{"compound": "MoVSeTe3", "space_group": "P3m1", "system": "Sb at the Te position (Sb_Te) (site 1 of 3), 1/12 substitution", "method": "DFT (LDA)", "remark": "doubtful: it includes the strain energy of another functional's geometry", "substitution energy [eV]": 1.09}
{"compound": "MgZnO2", "space_group": "C2/m", "system": "Ga at the Zn position (GaZn) (site 1 of 2), 1/9 substitution", "method": "DFT (PBE)", "substitution energy [eV]": 0.94}
{"compound": "SnGeSiN4", "space_group": "Cc", "system": "Ga substituting for Sn, 1 in 4", "method": "TPSS", "remark": "doubtful: it includes the strain energy of another functional's geometry", "substitution energy [eV]": -0.48}
{"compound": "beta-PbO", "space_group": "Pbcm", "system": "Sb substituting for Pb, 1 in 16", "method": "DFT (LDA)", "remark": "doubtful: it includes the strain energy of another functional's geometry", "substitution energy [eV]": 0.54}